First-principles data

B2 MnPd (space group Pm-3m); DFT-PBEsol (remark: doubtful); density of states within about 0.4 eV of the Fermi energy 0.592 states/eV per atom
tungsten titanium oxide (WTi₃O₈) (space group Cm, #8), biaxial ε∥ = -2.4%, (001) plane; DFT (LDA) (remark: doubtful: the cell's symmetry or starting geometry may have kept it from a lower structure); density of states within about 0.4 eV of the Fermi energy 0.309 states/eV per atom; E(ε) − E(0) 30.47 meV/atom; average in-plane stress (tensile positive) 0.397 GPa
tungsten molybdenum chromium carbide (W₂MoCrC₄) (space group Pmm2, #25), Pmm2 ordering, 67% unlike pairs; DFT (LDA); density of states within about 0.4 eV of the Fermi energy 0.249 states/eV per atom
TiVSi4 (space group P21/m); DFT-PBEsol; density of states within about 0.4 eV of the Fermi energy 0.502 states/eV per atom